| compound | space group | case | theory | remark | isotropic hyperfine parameter a for ¹¹B [MHz] | axial part b of the boron-11 hyperfine tensor (where A∥ = a + 2b) [MHz] |
|---|---|---|---|---|---|---|
| h-boron nitride | P6_3/mmc, No. 194 | nitrogen-site carbon complexed with nitrogen-site carbon (CN–CN), at the measured lattice, charge +1, spin 1/2, about C2v symmetry, nucleus: B with 2 N at 1.42 to 1.43 Å and 1 C at 1.52 Å, 1.52 Å from the atom with the most spin, mean of 2 alike | HSE06 | in a test radical the isotropic part was over 25% off the all-electron value | -8.05 | -0.96 |